compound; case; theory; remark; ¹⁷O quadrupole coupling C_Q (eQV_zz/h) [MHz]
reduced-density amorphous InGaZnO₄ (ρ = 5.24 g cm⁻³); "O atom (bonded to 1 In, 1 Ga and 1 Zn; 3.20 Å from the defect) at an O vacancy (charge 0; the missing O was bonded to 1 Ga and 2 Zn; nearest metals Zn at 1.4 Å, Zn at 1.6 Å, Ga at 1.6 Å, Zn at 3.5 Å and Ga at 3.6 Å)"; HSE06 on r2SCAN geometries; "such values missed their lab check; a learned potential made the glass"; 5.44